{"compound": "ordered Rb0.5Na0.5H", "space_group": "#38", "method": "SevenNet-l3i5 (machine-learned potential)", "remark": "doubtful: the cell and its end members may not have kept one structure", "energy of mixing from NaH and RbH in the P63/mmc structure [meV/atom]": 45.04}